Simulation summary

| crystal | symmetry | theory | bulk modulus [GPa] | experiment |
|---|---|---|---|---|
| NaPrSe2 (sodium praseodymium selenide) | R-3m, #166 | r²SCAN+rVV10 | 40 | - |
| P2O3 | P2_1, #4 | r²SCAN+rVV10 | 25 | - |
| ordered ScMg0.5Zn0.5Rh2 | R-3m, #166 | r²SCAN | 153 | - |
| 6H-PbI2 | P3m1, #156 | r²SCAN+rVV10 | 14 | PbI2 (P-3m1): bulk modulus = 15.3 GPa |
| Fe3Ni intermetallic | Cmmm, #65 | r²SCAN | 182 | - |
| Y2ZrZn3 intermetallic | P-3m1, #164 | r²SCAN | 76 | - |
| NbNi3Zn2 intermetallic | P4/mmm, #123 | r²SCAN | 182 | - |
| PrSiP3 | Pna2_1, #33 | r²SCAN | 67 | - |
| Ca4C3S | R3m, #160 | r²SCAN+rVV10 | 50 | - |
| AuPO4 | C2/c, #15 | r²SCAN | 33 | - |
| Li2PtH2 | Immm | r²SCAN | 50 | - |
| In4SnS8 (indium tin sulfide) | R3m, #160 | r²SCAN | 56 | - |